Computed values

Calculations on Pb8Te7Se (space group Fmm2) with HSE06 (remark: doubtful: it includes the strain energy of another functional's geometry) yield a formation energy referenced to the Cmcm phases of PbTe and PbSe of 5.830 meV atom⁻¹.